Computed values

According to MS1, Al4 O12 Ti2 Zr1 in #148 (remark: doubtful: it includes the strain energy of another functional's geometry) has a mixing energy relative to Al$_{4}$Ti$_{3}$O$_{12}$ and Al$_{4}$Zr$_{3}$O$_{12}$ in the R-3 structure of -29.00 meV/atom.